1. Sm2O2(CO3) (Pbcn): r²SCAN volume 13.1 Å³ per atom